Task: estimate the r2SCAN result for FeGeOTe in P4/nmm.
Answer: density of states at the Fermi energy 0.25 per eV per atom

Q: What does r2SCAN+U+rVV10 give for tetragonal RuCuO$_{4}$ in I4$_{1}$/a?
A: The density of states at the Fermi energy is 0.33 per eV per atom.

Task: estimate the r2SCAN+rVV10 result for orthorhombic ZrCuBa$_{2}$Se$_{5}$ in Cmc2$_{1}$.
Answer: density of states at the Fermi energy 0.42 per eV per atom

Task: estimate the r2SCAN result for monoclinic Ca$_{2}$C$_{2}$At in C2/c.
Answer: density of states at the Fermi energy 0.55 per eV per atom

Task: estimate the r2SCAN result for SrMgAl2Sn in Imm2.
Answer: density of states at the Fermi energy 0.29 per eV per atom

Q: What does r2SCAN give for orthorhombic AlIrLa in Pnma?
A: The density of states at the Fermi energy is 0.61 per eV per atom.

Q: What does r2SCAN give for tetragonal Ir$_{3}$Nb$_{2}$Ta in P4/mmm?
A: The density of states at the Fermi energy is 0.73 per eV per atom.

Task: estimate the r2SCAN result for cubic Zn$_{2}$AgIr in Fm$\bar{3}$m.
Answer: density of states at the Fermi energy 0.32 per eV per atom